{"formula": "chd adsorbed on Ru(0001) precovered with 11.8 F per nm²", "case": "1.02 nm² cell, chd: 1,3-cyclohexadiene", "xc": "rev-vdW-DF2", "remark": "includes a transfer of charge that depends on the cell, and is probably overstated", "d_max(C-C) within the adsorbate [Å]": 1.53}
{"formula": "Ru(Me-amd)2(CO)2 adsorbed on Al-terminated RuAl(100) precovered with 22.3 Ru per nm²", "case": "1.61 nm² cell, Me-amd: N,N'-dimethylacetamidinate", "xc": "rev-vdW-DF2", "remark": "an adsorbed state may be short-lived; the search may have missed a lower arrangement of the layer", "d_max(C-C) within the adsorbate [Å]": 1.52, "longest intra-adsorbate C-O bond length [Å]": 1.21}